## europium iridium boride EuIr2B2 (No. 70)
r2SCAN meta-GGA results
density ρ: 12.34 g/cm³
formation energy ΔE_cp relative to the most competing phases: -82 meV atom⁻¹
cohesive energy: 6.55 eV atom⁻¹
DOS at the Fermi level: 0.36 per eV per atom

## cerium thorium phosphide CeThP2 (No. 123)
DFT (PBE) results
density ρ: 7.24 g/cm³
formation energy ΔE_cp relative to the most competing phases: -14 meV atom⁻¹
cohesive energy: 5.97 eV atom⁻¹
DOS at the Fermi level: 1.43 per eV per atom

## RbKAgMgF6 (P4mm)
r2SCAN meta-GGA results
density ρ: 4.15 g/cm³
formation energy ΔE_cp relative to the most competing phases: 38 meV atom⁻¹
cohesive energy: 3.93 eV atom⁻¹

## Ca-Lu-Ir-Al compound CaLuIr3Al (No. 187)
r2SCAN meta-GGA results
density ρ: 13.02 g/cm³
formation energy ΔE_cp relative to the most competing phases: 14 meV atom⁻¹
cohesive energy: 6.03 eV atom⁻¹
DOS at the Fermi level: 0.82 per eV per atom

## vanadium nickel silicide V2Ni7Si (No. 12)
DFT (PBE) results
density ρ: 7.99 g/cm³
formation energy ΔE_cp relative to the most competing phases: 23 meV atom⁻¹
cohesive energy: 5.18 eV atom⁻¹
DOS at the Fermi level: 0.59 per eV per atom

## Cs-Cd-Tl compound Cs5Cd2Tl11 (No. 38)
r2SCAN meta-GGA results
density ρ: 7.40 g/cm³
formation energy ΔE_cp relative to the most competing phases: -26 meV atom⁻¹
cohesive energy: 1.76 eV atom⁻¹
DOS at the Fermi level: 0.25 per eV per atom

## Zr-Cu compound Zr2Cu (No. 140)
r2SCAN meta-GGA results
density ρ: 7.17 g/cm³
formation energy ΔE_cp relative to the most competing phases: 18 meV atom⁻¹
cohesive energy: 5.20 eV atom⁻¹
DOS at the Fermi level: 1.30 per eV per atom

## nickel beryllide (No. 221)
r2SCAN meta-GGA results
density ρ: 6.48 g/cm³
formation energy ΔE_cp relative to the most competing phases: -81 meV atom⁻¹
cohesive energy: 4.69 eV atom⁻¹
DOS at the Fermi level: 0.53 per eV per atom
observed: density = 6.252 g/cm³ (X-ray density)

## Sr2MgTeO6 (No. 14)
DFT (PBE) results
density ρ: 5.44 g/cm³
formation energy ΔE_cp relative to the most competing phases: -39 meV atom⁻¹
cohesive energy: 4.86 eV atom⁻¹

## NaGdSe2 (R-3m)
DFT (PBE) results
density ρ: 5.27 g/cm³
formation energy ΔE_cp relative to the most competing phases: -125 meV atom⁻¹
cohesive energy: 4.22 eV atom⁻¹

## GdThO2N (P-3m1)
r²SCAN+rVV10 results
density ρ: 9.57 g/cm³
cohesive energy: 7.44 eV atom⁻¹

## sodium lanthanum sulfide (No. 164)
r²SCAN+rVV10 results
density ρ: 3.69 g/cm³
cohesive energy: 4.98 eV atom⁻¹

## silver cobalt fluoride Ag3Co2F10 (No. 2)
r2SCAN meta-GGA results
density ρ: 5.17 g/cm³
formation energy ΔE_cp relative to the most competing phases: 25 meV atom⁻¹
cohesive energy: 3.53 eV atom⁻¹

## barium protactinium oxide BaPaO3 (No. 221)
r2SCAN meta-GGA results
density ρ: 7.64 g/cm³
formation energy ΔE_cp relative to the most competing phases: 57 meV atom⁻¹
cohesive energy: 6.84 eV atom⁻¹

## magnesium beryllium phosphide MgBe2P2 (No. 164)
r²SCAN+rVV10 results
density ρ: 2.44 g/cm³
formation energy ΔE_cp relative to the most competing phases: -89 meV atom⁻¹
cohesive energy: 3.92 eV atom⁻¹

## manganese antimony telluride (No. 166)
r2SCAN meta-GGA results
density ρ: 6.07 g/cm³
formation energy ΔE_cp relative to the most competing phases: 10 meV atom⁻¹
cohesive energy: 2.73 eV atom⁻¹

## Ra3(O2)F4 (No. 14)
r²SCAN+rVV10 results
density ρ: 7.13 g/cm³
cohesive energy: 4.97 eV atom⁻¹

## NiFeOF3 (No. 4)
r²SCAN+rVV10 results
density ρ: 4.78 g/cm³
formation energy ΔE_cp relative to the most competing phases: 21 meV atom⁻¹
cohesive energy: 4.75 eV atom⁻¹

## Pt4AlSi (P31m)
r2SCAN meta-GGA results
density ρ: 15.60 g/cm³
formation energy ΔE_cp relative to the most competing phases: 146 meV atom⁻¹
cohesive energy: 5.88 eV atom⁻¹
DOS at the Fermi level: 0.34 per eV per atom

## gadolinium scandium fluoride GdScF6 (No. 225)
r2SCAN meta-GGA results
density ρ: 3.45 g/cm³
formation energy ΔE_cp relative to the most competing phases: 72 meV atom⁻¹
cohesive energy: 5.93 eV atom⁻¹

## K-Cd-Sn compound KCdSn (No. 194)
DFT-LDA results
density ρ: 5.63 g/cm³
DOS at the Fermi level: 0.33 per eV per atom

## BaThO3 (I4/mcm)
r2SCAN meta-GGA results
density ρ: 7.54 g/cm³
formation energy ΔE_cp relative to the most competing phases: 33 meV atom⁻¹
cohesive energy: 6.89 eV atom⁻¹
observed: BaThO3 (phase not stated): density = 7.66 g/cm³ (given as specific gravity)

## sodium cobalt sulfide NaCo4S5 (No. 166)
r2SCAN meta-GGA results
density ρ: 4.32 g/cm³
formation energy ΔE_cp relative to the most competing phases: 102 meV atom⁻¹
cohesive energy: 4.01 eV atom⁻¹
DOS at the Fermi level: 0.33 per eV per atom

## lutetium manganese iron oxide LuMnFeO4 (No. 74)
r2SCAN meta-GGA results
density ρ: 6.87 g/cm³
formation energy ΔE_cp relative to the most competing phases: 88 meV atom⁻¹
cohesive energy: 5.85 eV atom⁻¹